DFT results

At the r2SCAN molecular dynamics level, one impact of a neutral 25 eV Cl atom on Si(100)-(2×1), with one Br on each dimer atom (incident along the normal, on a line that passes 0.93 Å from Br 2.1 Å above the top and 0.70 Å from Si at the top, slab at 0 K, depths below the host's highest atom, negative above it) (remark: one trajectory, not a mean) shows a distance from the projectile to its nearest atom (at 30.4 fs) of 1.79 Å, a distance from the projectile to its nearest atom (at 37.9 fs) of 2.54 Å, a distance from the projectile to its nearest atom (at 76.6 fs) of 2.03 Å, a distance from the projectile to its nearest atom (at 209.7 fs) of 2.73 Å, a distance from the projectile to its nearest atom (at 321 fs) of 2.17 Å and a distance from the projectile to its nearest atom (at 429 fs) of 1.96 Å. At the r2SCAN molecular dynamics level, one impact of a neutral 50 eV Ar atom on amorphous SiO2 with 4.1 Si-CH3 per nm² (incident along the normal, on a line that passes 0.98 Å from H 1.2 Å above the top and 1.54 Å from H 1.4 Å above the top, slab at 0 K, depths below the host's highest atom, negative above it) (remark: one trajectory, not a mean; a learned potential made the glass) shows a distance from the projectile to its nearest atom (at 27.8 fs) of 1.99 Å, a distance from the projectile to its nearest atom (at 33 fs) of 1.82 Å, a distance from the projectile to its nearest atom (at 60.3 fs) of 2.30 Å, a distance from the projectile to its nearest atom (at 103.3 fs) of 2.13 Å, a distance from the projectile to its nearest atom (at 187.6 fs) of 2.73 Å and a distance from the projectile to its nearest atom (at 269.8 fs) of 3.23 Å.